DFT results

LDA gives Ta2NbVN4(11-20) in P-6m2, no. 187 (5.8 Å film) (remark: doubtful) an E_vac − EF of 4.01 eV.
PBEsol gives GeC3 in P-4m2, no. 115 an atomic volume of 8.6 Å³/atom.
SevenNet-0 (machine-learned potential) gives Ca6Pd5Ag in Cmmm, no. 65 an atomic volume of 22.7 Å³/atom.
r²SCAN predicts that NiAg7Al8 in Pm-3m, no. 221 has an average DOS within approximately ±0.4 eV of the Fermi level of 0.353 states/eV per atom.